DFT results

SCAN gives SnSi4C [P3m1] ((0001)-plane biaxial strain: +1.6%) a density of states within about 0.2 eV of the Fermi energy of 0.143 states/eV per atom.

PBE gives ordered GaP0.5Sb0.5 [P3m1] ((0001)-plane biaxial strain: -1%) a density of states within about 0.2 eV of the Fermi energy of 0.057 states/eV per atom, an energy difference ΔE with respect to the unstrained lattice of 2.259 meV per atom and an average in-plane normal stress (+ tensile, − compressive) of -1.364 GPa.

PBE predicts that the lead nickel cobalt oxide PbNiCo2O4 [P2/m] has a density of states within about 0.2 eV of the Fermi energy of 0.426 states/eV per atom.

r2SCAN predicts that TaNb2VC2 [Cm] (+2.4% uniaxial strain along [100]) has a density of states within about 0.2 eV of the Fermi energy of 0.311 states/eV per atom, an energy difference ΔE with respect to the unstrained lattice of 4.218 meV per atom and a tension-positive uniaxial stress of 4.787 GPa.

LDA predicts that the strontium cobalt vanadium oxide Sr2CoVO6 [P4/mmm] (at 4 GPa) has a density of states within about 0.2 eV of the Fermi energy of 0.429 states/eV per atom and a spin polarisation in the vicinity of the Fermi level of -62.70 %.

PBEsol+U gives the strontium chromium vanadium oxide Sr2CrVO6 [P4/mmm] (remark: not the ground state) a density of states within about 0.2 eV of the Fermi energy of 0.181 states/eV per atom, a spin polarisation in the vicinity of the Fermi level of 100 % and a largest on-site spin moment of 2.498 Bohr magnetons.

PBE predicts that TeMoO6 [Pmm2] (at 12 GPa) has a density of states within about 0.2 eV of the Fermi energy of 0.025 states/eV per atom.

PBE gives hcp tantalum a density of states within about 0.2 eV of the Fermi energy of 1.294 states/eV per atom, a ⟨v_F⟩ of 4.883 10⁵ m/s and a total-energy difference E − E_P42/mnm of 277.9 meV per atom.

PBEsol gives the lanthanum palladium antimonide LaPd2Sb2 [P4/nmm] ((100)-plane biaxial strain: -1%) a density of states within about 0.2 eV of the Fermi energy of 0.351 states/eV per atom, an energy difference ΔE with respect to the unstrained lattice of 1.484 meV per atom and an average in-plane normal stress (+ tensile, − compressive) of -1.253 GPa.

revPBE gives AuSbO2 [R-3m] (in the AuAlO2 lattice) a density of states within about 0.2 eV of the Fermi energy of 0.422 states/eV per atom and a ⟨v_F⟩ of 4.665 10⁵ m/s.

PBEsol gives the tantalum niobium nitride TaNb2N3 [P-3m1] a density of states within about 0.2 eV of the Fermi energy of 0.426 states/eV per atom.

PBEsol predicts that SrAuMnAs2 [I-4m2] (+3.6% shear strain between [001] and [100]) has a density of states within about 0.2 eV of the Fermi energy of 0.273 states/eV per atom, a spin polarisation in the vicinity of the Fermi level of 47.94 %, a largest on-site spin moment of 3.673 Bohr magnetons, an energy difference ΔE with respect to the unstrained lattice of 1.075 meV per atom and a shear component of the stress tensor of 0.496 GPa.

LAK predicts that the Ta-W compound TaW3 [Cmmm] has a density of states within about 0.2 eV of the Fermi energy of 0.368 states/eV per atom and a ⟨v_F⟩ of 6.958 10⁵ m/s.

rev-vdW-DF2 predicts that the Nb-Rh-Co-Ag compound NbRhCoAg [Pmmm] has a density of states within about 0.2 eV of the Fermi energy of 0.275 states/eV per atom and a ⟨v_F⟩ of 3.665 10⁵ m/s.

PBEsol predicts that the lanthanum manganese aluminum carbide La3Mn3Al2C2 [P-4m2] has a density of states within about 0.2 eV of the Fermi energy of 0.812 states/eV per atom, a spin polarisation in the vicinity of the Fermi level of 16.42 % and a largest on-site spin moment of 2.716 Bohr magnetons.

r2SCAN gives ordered Mg0.5Zn0.5 [P-6m2] (+1.5% (0001) biaxial strain, out-of-plane dimension fixed) a density of states within about 0.2 eV of the Fermi energy of 0.289 states/eV per atom, a ⟨v_F⟩ of 11.37 10⁵ m/s, an energy difference ΔE with respect to the unstrained lattice of 2.800 meV per atom and an average in-plane normal stress (+ tensile, − compressive) of 1.580 GPa.